crystal & symmetry & functional & electronic density of states at the Fermi level N(EF) [per eV per atom] \\
\hline
tetragonal HfMo2Nb & P4/mmm & r2SCAN & 1.12 \\
BaSbSe3 & P21/c & r2SCAN+rVV10 & 0.055 \\
tetragonal Pt4Si3TaY2 & P-4m2 & r2SCAN & 0.49 \\
tetragonal NbNiRu2 & P4/mmm & r2SCAN & 0.81 \\
hexagonal Ca2Mg6Zn3 & P-62m & r2SCAN & 0.60 \\
La6Mg5In & Cmmm & r2SCAN & 1.15 \\
Y2CoPt4Ga3 & P-4m2 & r2SCAN & 0.46 \\
monoclinic Ga2Pd3Pt2 & C2/m & r2SCAN & 0.45 \\